Calculated properties

* ZnSnSb2 (Cm): r²SCAN+SOC density of states within about 0.4 eV of the Fermi level 0.117 states/eV per atom
* Ti₂CN (Pmma): DFT (r2SCAN) electron-phonon coupling constant λ 0.973, electrons' mean free path at 300 K 2.989 nm
* Ba₄PbTeSe₄ (I4/m), at the lattice parameters of Sr₄PbTeSe₄: r²SCAN+rVV10 computed smallest direct gap 2.217 eV
* MgNb2B6 (P6/mmm): DFT (PBEsol) volume 9.0 Å³ per atom
* Cd₅ZnO₆ (P-4m2): hybrid DFT (HSE06) density 5.269 g/cm³, mean distance to the nearest neighbour 2.101 Å, lattice constant a 6.150 Å, lattice constant c 6.029 Å, mean distance from Cd to its 4 nearest neighbours 2.193 Å
* LaAlCl₆ (Fm-3m): EV93 (remark: doubtful) hole mass (harmonic mean over directions) 2.045 m_e
* ordered InSe₂.₅S₀.₅ (P1), -1% strain applied along the [001] axis: r²SCAN+D3(BJ) lowest optical phonon at the zone centre (negative if imaginary) 37.65 cm⁻¹
* W₃Rh (Immm): hybrid DFT (HSE06) density of states within about 0.2 eV of the Fermi level 0.711 states/eV per atom, mean Fermi velocity 4.172 10⁵ m/s